First-principles data

We ran vdW-DF2 on In substituting for Mg in MgTi2Sn (P4/mmm) (1 in 8) and found that its electronic DOS in a window of about ±0.4 eV centered on the Fermi energy is 1.014 states/eV per atom.